Computed values

formula	symmetry	system	functional	remark	result	measured
Li2Si2O5	#3	vanadium-for-Si substitution, site fraction 1/8	DFT-r2SCAN	doubtful: it includes the strain energy of another functional's geometry	substitution energy E_sub 1.9 eV	-
TiNbSi4(110) surface	#22	8.3-Å-thick slab	RPBE	doubtful: it includes the strain energy of another functional's geometry	specific surface energy 2.2 J/m^2	-
In2Al2SiO8	C2/m	-	PBE+D3	-	enthalpy of formation -2.3 eV per atom	-
CaMg2Ni3H9	#164	-	revPBE	-	average volume per atom 8 Å3/atom	-
Ga3PAs2(100) surface	#31	5.9-Å-thick slab	HSE06@PBE	-	computed smallest valence-to-conduction band gap at the same k-point 1.406 eV	-
InGaS2	#186	Ga_In^{0} defect, +1.5% biaxial strain in the (0001) plane, 32-atom supercell	PBE+D3(BJ)	-	mean outward displacement of first-shell atoms from the defect site -0.135 Å; maximum change in position of a host atom 0.148 Å	-
Ge2SiN4	P21/m	neutral Ge-on-Si antisite, 28-atom cell	DFT-PBEsol	-	mean outward displacement of first-shell atoms from the defect site 0.078 Å; maximum change in position of a host atom 0.093 Å	-
SnGe2SiO8	#47	-	DFT-r2SCAN	-	me* 0.25 m_e	-
AuInAsCl(100) surface	#31	8.1-Å-thick slab	DFT-PBE	-	IP 5.5 eV	-
PbSi3C4	#156	Ga_Pb defect, site fraction 1/4	DFT-PBE	doubtful	substitution energy E_sub -3.4 eV	-
Sb2Se2Te	#160	V_Te^{0} defect, biaxially strained by +3% in the (0001) plane, supercell of 35 atoms, pure-element chemical potentials	PBE+D3(BJ)	doubtful	formation enthalpy 1.7 eV	-
C40 NbSi2	P6222	(0001) surface, 6.6 Å film	DFT (LDA)	-	work function 4.3 eV	NbSi2 (P6222): work function = 4.18 eV (298 K)
GeSiO4	I41md	(110) surface, 4.3 Å film	DFT (LDA)	-	conduction band minimum below the vacuum level 5.9 eV	-
Ge2PBr	Pmn21	sheet, 2 layers	HSEsol	-	computed electronic band gap 1.6 eV	-
Mg2Zn2S3Se(11-20) surface	#156	3.9-Å-thick slab	DFT-PBEsol	-	IP 6.3 eV	-
Ga4AlAs5(100) surface	#44	8.1-Å-thick slab	DFT-PBEsol	-	specific surface energy 0.7 J/m^2	-